Compound	Case	Functional	Remark	Kinetic energy of the scattered Kr [eV]	Retained energy fraction of reflected Kr [%]	Polar emission angle of reflected krypton, measured from the target normal [°]	Scattering angle θ of reflected krypton (from the direction of incidence) [°]
fluorinated monoclinic HfO2(-111), with 18.3 F per nm²	one impact of a neutral 25 eV Kr atom, incident along the normal, aimed at a point 0.1 Å from the highest Hf atom, on a line that passes 0.54 Å from F 1.8 Å above the top and 0.10 Å from Hf at the top, slab at 0 K	r²SCAN molecular dynamics	not checked against measurements; one trajectory, not a mean	2.23	8.9	21	159